Simulation summary

[r2SCAN] Ba8Mo8O31(O2) [P1, no. 1]: cell volume per atom = 16.5 Å3/atom
[r2SCAN] Ba4Nb9O16 [I4/mmm, no. 139], (001) facet: specific surface energy = 0.61 J/m2
[r2SCAN+rVV10] zinc-blende AlP [F-43m], (110) surface: electron affinity (semilocal DFT) = 4.09 eV, E_vac − E_VBM (semilocal DFT) = 5.95 eV
[r2SCAN] Sc2FeRu2Al [Cmcm, no. 63]: net spin moment = 0.45 μB per atom
[an optimally tuned hybrid (PBE-based)] ordered Ta0.75Nb0.25O5As [P21, no. 4]: tuned short-range exact-exchange admixture = 29.4 %, Wannier spread Ω of the orbital used for tuning = 1.71 Å²
[RPBE] Pd2RhTe3 [Pnma, no. 62], (001) facet, slab: large: RPBE-calculated hydrogen adsorption energy ΔE_H* = -0.08 eV, RPBE-calculated sulfur adsorption energy ΔE_S* = 0.13 eV, RPBE adsorption energy difference E_ads(H) − E_ads(S) = -0.21 eV
[r2SCAN] A15 Nb3Bi: crystallographic density D_x = 10.54 g cm⁻³, decomposition energy (negative if stable) = -5 meV/atom, cohesive energy = 5.42 eV per atom, density of states at the Fermi energy = 0.31 per eV per atom
[r2SCAN+rVV10] chalcopyrite GaSb0.5As0.5: formation energy from the elements = -0.30 eV per atom